GaAl₂As₃ (space group I4̄m2) | SevenNet-l3i5 (machine-learned potential) (remark: without LO-TO splitting) | highest Γ-point phonon frequency: 365 cm^-1